Computed values

Compound, System, Theory, Remark, Result
amorphous In-Ga oxide (In:Ga = 2:1), "O atom (bonded to 2 In and 2 Ga at 1.91 to 2.26 Å), defect-free, quenched sample 7", HSE06 on r²SCAN geometries, such values missed their lab check; a learned potential made the glass, ¹⁷O QCC (C_Q) -1.55 MHz
amorphous indium-zinc oxide (1:5 In:Zn), "O atom (of a hydroxyl; neighbours Zn at 2.03 Å (which has 4 O), Zn at 2.13 Å (5 O), In at 2.19 Å (5 O); H at 1.011 Å; 1.01 Å from the defect) at interstitial H (charge -1; as a hydroxyl; nearest metals Zn at 2.5 Å, Zn at 2.6 Å, Zn at 2.6 Å, Zn at 2.7 Å and In at 2.7 Å)", LAK on r²SCAN geometries, "such values missed their lab check; a learned potential made the glass; it may ionize in a larger cell; metals trap two of the electrons, and in HSE06 such forms are almost never as stable as charge +1; includes a lasting rearrangement of the glass", ¹⁷O QCC (C_Q) -4.09 MHz; η (EFG) 0.62
amorphous indium-gallium oxide (3:1 In:Ga), "O atom (bonded to 3 In and 1 Ga; 3.48 Å from the defect) at interstitial H (charge -1; as H on metal; nearest metals In at 1.8 Å, In at 1.9 Å, In at 2.9 Å, In at 3.2 Å and In at 3.3 Å)", r2SCAN, such values missed their lab check; a learned potential made the glass; usually not the lowest form at this charge, ¹⁷O QCC (C_Q) 1.54 MHz; η (EFG) 0.78
amorphous In-Zn oxide (In:Zn = 1:3), "O atom (bonded to 2 In and 2 Zn; 3.14 Å from the defect) at an O vacancy (charge 0; the missing O was bonded to 1 In and 3 Zn; nearest metals Zn at 1.8 Å, Zn at 1.9 Å, In at 2.2 Å, Zn at 2.8 Å and Zn at 3.4 Å)", r2SCAN, "such values missed their lab check; a learned potential made the glass; the sign means little, as η is near 1", ¹⁷O QCC (C_Q) 1.06 MHz; η (EFG) 0.97
amorphous In-Ga-Zn-O (In:Ga:Zn = 2:1:3), "O atom (bonded to 1 In, 1 Ga and 2 Zn; 3.49 Å from the defect) at interstitial H (charge -1; as H on metal; nearest metals Zn at 1.6 Å, Zn at 1.7 Å, Zn at 2.8 Å, Zn at 2.8 Å and Ga at 3.0 Å)", LAK on r²SCAN geometries, such values missed their lab check; a learned potential made the glass; usually not the lowest form at this charge, ¹⁷O QCC (C_Q) 3.22 MHz
amorphous indium-gallium oxide (1:2 In:Ga), "O atom (bonded to 1 In and 3 Ga at 1.95 to 2.19 Å), quenched, defect-free, sample ID 3", r2SCAN, such values missed their lab check; a learned potential made the glass, ¹⁷O QCC (C_Q) 2.67 MHz; η (EFG) 0.67
amorphous In-Ga-Zn-O (In:Ga:Zn = 1:2:1), "O atom (neighbours Ga at 1.79 Å (which has 3 O), Ga at 1.87 Å (4 O), Zn at 2.01 Å (4 O); 3.62 Å from the defect) at an O vacancy (charge +2; the missing O was bonded to 1 In, 1 Ga and 1 Zn; nearest metals In at 2.1 Å, Zn at 2.3 Å, Ga at 2.6 Å, Ga at 3.7 Å and Ga at 3.9 Å)", LAK on r²SCAN geometries, such values missed their lab check; a learned potential made the glass, ¹⁷O QCC (C_Q) 5.13 MHz; η (EFG) 0.83
amorphous indium-zinc oxide (1:2 In:Zn), "O atom (bonded to 1 In and 3 Zn at 1.97 to 2.19 Å), quenched, defect-free, sample ID 3", r2SCAN, such values missed their lab check; a learned potential made the glass, ¹⁷O QCC (C_Q) -2.19 MHz; η (EFG) 0.65